Computed values

compound & space group & theory & result \\
\hline
Ti2NiPtCu2Al2 & P-4m2 & r2SCAN & (ρλ)_max (worst transport axis) 22.6 ×10⁻¹⁶ Ω m² \\
Cu1 Ga2 Sc3 & No. 164 & r2SCAN & volume-normalised absorption cross-section of a small spherical particle in water over 400–700 nm 15 μm²/μm³; volume-normalised absorption cross-section of a small spherical particle in water over 700–1350 nm 4.9 μm²/μm³ \\